Q: What does HSE06 give for substitutional Nb on the W site next to Se vacancy in freestanding 2H-WSe₂ monolayer (remark: not checked against measurements)?
A: The formation energy when neutral (from bcc Nb, bcc W and solid Se) is 1.93 eV.

Q: What does HSE06 give for Y on Mo's site beside a vacancy of S in free-standing monolayer 2H-MoS2 (remark: a lower bound, as the guest's own compounds aren't counted; not checked against measurements)?
A: The E_f(q = 0), Mo-rich, μ_Y = μ(hcp Y) is 1.99 eV and the E_f(q = 0), S-rich, μ_Y = μ(hcp Y) is 0.53 eV.

Q: What does rev-vdW-DF2 give for CN on Te's site in free-standing monolayer 2H-MoTe2 (remark: not checked against measurements)?
A: The formation energy when neutral (from graphite, N2 gas and solid Te) is 2.26 eV.